crystal & symmetry & system & method & computed bandgap energy [eV] \\
\hline
BaAl₂SiSe₆ & P1, triclinic & (010) in-plane biaxial strain of +1.2% & GW (G0W0 from HSE06) & 4.09 \\
Rb₄Pt₂S₂TeSe & Cm, monoclinic & - & HSE06 hybrid DFT & 2.06 \\
SrMg₄Sc & F4̄3m, cubic & - & HSE06 hybrid DFT & 0.00 \\
Cd₂Mg₂SeTe₃ & R3m, rhombohedral & - & MS1 & 1.50 \\